With r2SCAN+rVV10, we obtain for Pb3CdTe4 in No. 221 a density of 7.89 g/cc, an energy above the lowest-energy combination of other phases of 59 meV/atom, a cohesive energy of 3.00 eV per atom and a density of states at the Fermi energy of 0.07 per eV per atom.